When the (110) surface of ScTaFeCo (P4mm) (4.3 Å film) is calculated with PBE, the net magnetic moment is 0.20 μB per atom. When InGaAsSb (R3m, #160) is calculated with PBE, the volume is 29.8 Å³ per atom. When CdHgZr2S6 (R32) is calculated with SCAN, the formation energy is -1.16 eV per atom. When LuBiAl2O6 (R3, #146) is calculated with revPBE, the hole mass (harmonic mean over directions) is 1.617 m_e. When the point defect Al_{Pt} (q = 0) in RuCo2PtAl4 (Cmmm, #65) (in-plane biaxial strain of -1.5%, (001)-oriented ({100} in the tetragonal setting), supercell size 32 atoms, elemental reference states) is calculated with MACE-MPA-0 (machine-learned potential), the formation energy is 1.66 eV. We ran LDA on TiTa2NbC4 (Cmmm, #65) and found that its density of states within about 0.4 eV of the Fermi level is 0.315 states/eV per atom. When a two-dimensional crystal of NiP2SnSe6 (C2, #5) (1L) is calculated with PBEsol (remark: doubtful), the work function is 4.96 eV. We ran PBE on a two-dimensional crystal of AlBN2 and found that its electron affinity is 1.97 eV. We ran PBEsol on a two-dimensional crystal of anhydrous magnesium chloride (MgCl2) and found that its ionization potential is 7.53 eV. When D022 titanium trialuminide is calculated with PBEsol, the lattice constant a is 3.821 Å, the lattice constant c is 8.552 Å, the density is 3.427 g/cm³, the mean distance to the nearest neighbour is 2.702 Å and the shortest distance between two atoms is 2.702 Å. Experiment gives it a = 3.848 Å (tetragonal) and a density of 3.4 g/cm³. When a film with its surfaces parallel to the (001) planes of indium metal (In) (~12 Å thick, outermost In replaced by Sc) is calculated with PBEsol, the work function is 3.21 eV. When W substituting for Ti in ZrTiSi4 (F222) (25% W) is calculated with r2SCAN, the lattice constant a is 4.937 Å, the lattice constant b is 8.454 Å, the lattice constant c is 8.735 Å, the mean distance from the doped site to its 10 nearest neighbours is 2.743 Å and the change in volume per atom is -1.080 %. When the point defect Si_{As} in GaAlAsSb (R3m, #160) (site fraction 1/7) is calculated with PBEsol, the substitution energy is 1.31 eV. We ran PBE on the point defect Cu_{i} (q = 0) in calcium carbodiimide (CaCN2) (R-3m, #166) (52-atom supercell) and found that its net spin moment of the cell is 1 μB and its largest spin moment on one atom is 0.156 μB. We ran r2SCAN on the point defect Ga_{Si} (14-fold site) in TiTaSi4 (F222, #22) (site fraction 1/24) and found that its substitution energy is 0.27 eV. When HfTiGe2Te8 (Cm, #8) is calculated with rVV10, the lattice constant a is 16.18 Å, the lattice constant b is 4.018 Å and the lattice constant c is 11.10 Å.